Relaxed structures from a DFT study of Si on Ga's site next to interstitial O in Ga2O3 (C2/m); at a 4-fold site of Ga

They can include metastable forms, forms that only their symmetry keeps from distorting, and reference structures, such as a clean host or a free molecule. Many lattices were held, and may come from another functional. Learned potentials proposed many of the starting structures, and made any amorphous part.

A supercell with the defect (31 Ga, 49 O and 1 Si atoms, charge -1), relaxed in r2SCAN:
81
Lattice="-7.5171 -1.5199 5.6388 -6.1283 7.5996 -0.0022 -4.7395 -7.5996 -5.6432" pbc="T T T"
O -8.829 -3.108 -5.275
Ga -6.859 -3.159 -4.684
Ga -6.913 -6.123 -4.605
O -4.991 -6.073 -4.33
O -11.151 -1.557 -4.302
Ga -10.158 -3.065 -3.981
Ga -10.205 -0.018 -3.944
O -7.279 -4.614 -3.467
O -7.225 -7.622 -3.439
O -6.989 -1.856 -3.361
O -7.905 -0.115 -2.334
O -9.693 -6.043 -2.245
O -9.702 -3.005 -2.206
O -3.537 -1.544 -2.225
O -9.75 3.061 -2.186
O -10.304 0.029 -2.126
Ga -6.855 -4.403 -1.702
Si -6.939 -1.368 -1.724
Ga -12.85 0.049 -1.665
Ga -6.944 1.404 -1.701
Ga -13.032 -3.06 -1.644
O -11.968 -4.56 -1.417
O -5.969 -2.799 -1.33
O -12.053 -1.575 -1.264
O -5.797 -0.164 -1.292
O -12.039 1.682 -1.298
O -5.881 2.94 -1.345
Ga -9.951 -7.578 -1.069
Ga -10.077 -4.541 -1.06
Ga -3.971 -3 -1.038
Ga -10.123 -1.522 -1.015
Ga -3.906 -0.041 -1.044
Ga -10.135 1.564 -0.995
O -8.182 -4.48 -0.386
O -8.085 -1.583 -0.41
O -2.008 -0.025 -0.373
O -14.259 0.1 -0.447
O -8.164 4.554 -0.371
O -14.325 -3.149 -0.333
O -8.23 1.554 -0.293
O -10.194 -6.059 0.29
O -10.236 -2.997 0.364
O -4.063 -1.527 0.389
O -10.233 -0.035 0.407
O -4.078 1.479 0.354
O -10.246 3.103 0.351
O -16.3 -1.574 0.472
Ga -14.367 1.593 0.906
Ga -8.317 -3.013 1.033
Ga -8.338 3.044 1.041
Ga -8.312 6.05 1.044
Ga -8.352 0.027 1.064
O -12.455 -4.633 1.284
O -6.407 -3.03 1.412
Ga -14.61 -1.554 1.434
O -6.433 0.003 1.388
O -12.483 1.553 1.359
O -6.435 3.034 1.381
O -12.649 -1.536 1.453
Ga -11.457 -6.115 1.647
Ga -5.428 1.522 1.636
Ga -11.61 -3.053 1.655
Ga -5.421 -1.511 1.681
Ga -11.618 -0.024 1.679
Ga -11.53 3.064 1.7
O -14.706 0.253 2.115
O -8.661 -4.525 2.174
O -8.659 -1.505 2.201
O -8.716 1.526 2.231
O -8.71 4.546 2.207
O -11.107 -0.042 3.44
O -11.09 3.002 3.468
O -11.071 6.054 3.465
Ga -8.167 -1.554 3.976
Ga -8.17 1.482 3.98
Ga -14.339 2.975 3.95
O -7.154 -0.034 4.256
O -13.328 4.51 4.275
Ga -11.483 1.469 4.594
Ga -11.42 4.526 4.647
O -9.54 1.443 5.252

A supercell with the defect (31 Ga, 49 O and 1 Si atoms, charge -1), relaxed in HSE06:
81
Lattice="-7.5171 -1.5199 5.6388 -6.1283 7.5996 -0.0022 -4.7395 -7.5996 -5.6432" pbc="T T T"
O -8.832 -3.11 -5.268
Ga -6.861 -3.154 -4.682
Ga -6.912 -6.119 -4.604
O -4.987 -6.076 -4.329
O -11.149 -1.557 -4.304
Ga -10.163 -3.064 -3.983
Ga -10.214 -0.02 -3.943
O -7.257 -4.611 -3.465
O -7.207 -7.619 -3.444
O -6.987 -1.853 -3.36
O -7.881 -0.11 -2.323
O -9.717 -6.039 -2.249
O -9.729 -3.005 -2.206
O -3.555 -1.546 -2.228
O -9.767 3.061 -2.191
O -10.276 0.026 -2.127
Ga -6.85 -4.409 -1.699
Si -6.931 -1.371 -1.718
Ga -12.865 0.052 -1.666
Ga -6.935 1.403 -1.691
Ga -13.021 -3.059 -1.645
O -11.971 -4.56 -1.408
O -5.97 -2.807 -1.333
O -12.06 -1.564 -1.274
O -5.79 -0.169 -1.284
O -12.037 1.673 -1.309
O -5.886 2.943 -1.34
Ga -9.956 -7.57 -1.076
Ga -10.079 -4.54 -1.06
Ga -3.965 -3.001 -1.041
Ga -10.129 -1.521 -1.015
Ga -3.903 -0.043 -1.048
Ga -10.135 1.562 -1.001
O -14.273 0.121 -0.464
O -8.184 -4.483 -0.393
O -14.328 -3.17 -0.359
O -8.083 -1.59 -0.416
O -2.009 -0.023 -0.384
O -8.162 4.554 -0.381
O -8.232 1.554 -0.293
O -10.197 -6.056 0.304
O -10.237 -2.993 0.37
O -4.058 -1.531 0.397
O -10.233 -0.04 0.417
O -4.077 1.481 0.361
O -10.243 3.101 0.356
O -16.292 -1.583 0.496
Ga -14.37 1.59 0.911
Ga -8.31 -3.013 1.032
Ga -8.333 3.044 1.04
Ga -8.309 6.049 1.044
Ga -8.352 0.03 1.073
O -12.456 -4.628 1.286
O -12.477 1.551 1.342
O -6.397 -3.03 1.406
O -12.65 -1.539 1.445
O -6.427 0.004 1.387
O -6.429 3.035 1.377
Ga -14.618 -1.552 1.464
Ga -11.472 -6.111 1.644
Ga -5.432 1.523 1.632
Ga -11.615 -3.052 1.652
Ga -5.425 -1.51 1.676
Ga -11.628 -0.026 1.675
Ga -11.536 3.06 1.691
O -14.676 0.25 2.122
O -8.633 -4.521 2.176
O -8.634 -1.506 2.203
O -8.694 1.527 2.236
O -8.685 4.545 2.206
O -11.132 -0.042 3.436
O -11.121 2.998 3.461
O -11.095 6.059 3.464
Ga -8.16 -1.551 3.978
Ga -8.168 1.486 3.986
Ga -14.33 2.979 3.952
O -7.162 -0.03 4.265
O -13.33 4.514 4.281
Ga -11.488 1.469 4.593
Ga -11.418 4.524 4.643
O -9.541 1.445 5.248

A supercell with the defect (31 Ga, 49 O and 1 Si atoms, charge -1), relaxed in PBEsol:
81
Lattice="-7.5171 -1.5199 5.6388 -6.1283 7.5996 -0.0022 -4.7395 -7.5996 -5.6432" pbc="T T T"
O -8.829 -3.107 -5.277
Ga -6.856 -3.158 -4.686
Ga -6.911 -6.121 -4.599
O -4.987 -6.073 -4.332
O -11.146 -1.557 -4.303
Ga -10.155 -3.065 -3.979
Ga -10.203 -0.017 -3.943
O -7.285 -4.609 -3.468
O -7.228 -7.621 -3.438
O -6.986 -1.843 -3.377
O -7.926 -0.111 -2.329
O -9.684 -6.045 -2.243
O -9.69 -3.006 -2.205
O -3.532 -1.544 -2.225
O -9.743 3.06 -2.186
O -10.324 0.029 -2.124
Ga -6.857 -4.404 -1.703
Si -6.944 -1.368 -1.726
Ga -12.844 0.046 -1.666
Ga -6.946 1.404 -1.701
Ga -13.031 -3.063 -1.648
O -11.969 -4.562 -1.419
O -5.973 -2.801 -1.333
O -12.055 -1.581 -1.262
O -5.799 -0.156 -1.293
O -12.043 1.682 -1.293
O -5.885 2.94 -1.343
Ga -9.949 -7.581 -1.071
Ga -10.079 -4.542 -1.061
Ga -3.968 -2.999 -1.042
Ga -10.124 -1.524 -1.015
Ga -3.907 -0.04 -1.047
Ga -10.136 1.565 -0.995
O -8.183 -4.482 -0.384
O -8.091 -1.584 -0.4
O -2.007 -0.025 -0.371
O -14.255 0.089 -0.441
O -8.162 4.555 -0.371
O -14.325 -3.146 -0.338
O -8.231 1.556 -0.289
O -10.193 -6.062 0.29
O -10.246 3.105 0.35
O -10.239 -3.001 0.364
O -4.064 -1.527 0.388
O -10.235 -0.034 0.407
O -4.078 1.48 0.355
O -16.302 -1.572 0.466
Ga -14.364 1.59 0.906
Ga -8.32 -3.015 1.042
Ga -8.334 3.045 1.043
Ga -8.309 6.051 1.045
Ga -8.353 0.026 1.069
O -12.452 -4.632 1.283
O -6.407 -3.031 1.412
Ga -14.607 -1.548 1.422
O -12.644 -1.533 1.45
O -6.432 0.003 1.389
O -12.48 1.552 1.363
O -6.43 3.034 1.385
Ga -11.457 -6.114 1.647
Ga -5.426 1.521 1.64
Ga -11.614 -3.052 1.656
Ga -5.423 -1.512 1.68
Ga -11.616 -0.023 1.683
Ga -11.53 3.064 1.699
O -14.708 0.25 2.114
O -8.667 -4.528 2.175
O -8.668 -1.506 2.205
O -8.722 1.526 2.232
O -8.715 4.546 2.205
O -11.099 -0.04 3.442
O -11.084 3.001 3.467
O -11.066 6.053 3.462
Ga -14.337 2.976 3.949
Ga -8.166 -1.553 3.976
Ga -8.169 1.48 3.979
O -7.155 -0.035 4.254
O -13.329 4.51 4.273
Ga -11.487 1.47 4.592
Ga -11.421 4.526 4.642
O -9.538 1.443 5.253

A supercell with the defect (31 Ga, 49 O and 1 Si atoms, charge -1), relaxed in RPBE:
81
Lattice="-7.5171 -1.5199 5.6388 -6.1283 7.5996 -0.0022 -4.7395 -7.5996 -5.6432" pbc="T T T"
O -8.83 -3.105 -5.285
Ga -6.855 -3.161 -4.68
Ga -6.914 -6.125 -4.588
O -4.986 -6.069 -4.335
O -11.147 -1.558 -4.297
Ga -10.147 -3.065 -3.978
Ga -10.185 -0.016 -3.943
O -7.326 -4.609 -3.462
O -7.266 -7.621 -3.418
O -6.983 -1.832 -3.377
O -7.99 -0.129 -2.326
O -9.624 -6.047 -2.25
O -9.628 -3.002 -2.215
O -3.495 -1.541 -2.231
O -9.706 3.06 -2.187
O -10.391 0.039 -2.128
Ga -6.867 -4.387 -1.705
Ga -13.044 -3.067 -1.65
Si -6.964 -1.357 -1.736
Ga -12.811 0.041 -1.66
Ga -6.97 1.401 -1.717
O -11.962 -4.565 -1.442
O -5.879 2.93 -1.355
O -5.976 -2.783 -1.331
O -5.815 -0.15 -1.317
O -12.056 1.704 -1.259
O -12.045 -1.604 -1.247
Ga -9.93 -7.589 -1.081
Ga -10.07 -4.541 -1.069
Ga -3.909 -0.038 -1.053
Ga -3.972 -2.994 -1.049
Ga -10.105 -1.523 -1.026
Ga -10.137 1.572 -0.993
O -8.177 -4.482 -0.37
O -8.081 -1.581 -0.387
O -14.23 0.043 -0.412
O -1.999 -0.028 -0.356
O -8.159 4.556 -0.359
O -14.315 -3.116 -0.309
O -8.226 1.561 -0.286
O -10.195 -6.069 0.267
O -4.085 1.476 0.346
O -10.26 3.114 0.345
O -10.244 -3.006 0.355
O -16.318 -1.569 0.438
O -4.077 -1.519 0.378
O -10.238 -0.027 0.395
Ga -14.364 1.585 0.909
Ga -8.337 -3.02 1.058
Ga -8.357 0.023 1.069
Ga -8.343 3.048 1.051
Ga -8.315 6.055 1.054
O -12.447 -4.641 1.284
O -6.423 -3.034 1.434
Ga -14.59 -1.544 1.357
O -6.439 0.005 1.395
O -12.493 1.552 1.411
O -6.436 3.034 1.398
O -12.634 -1.522 1.464
Ga -11.432 -6.12 1.648
Ga -5.419 1.52 1.644
Ga -11.61 -3.053 1.657
Ga -5.424 -1.513 1.68
Ga -11.593 -0.019 1.691
Ga -11.523 3.068 1.711
O -14.78 0.245 2.108
O -8.728 -4.538 2.184
O -8.718 -1.506 2.213
O -8.769 1.526 2.234
O -8.762 4.549 2.21
O -11.042 -0.041 3.441
O -11.019 6.047 3.45
O -11.024 3.005 3.468
Ga -14.35 2.964 3.947
Ga -8.173 -1.558 3.976
Ga -8.17 1.472 3.972
O -7.141 -0.042 4.232
O -13.326 4.5 4.258
Ga -11.478 1.47 4.586
Ga -11.42 4.527 4.636
O -9.527 1.443 5.26
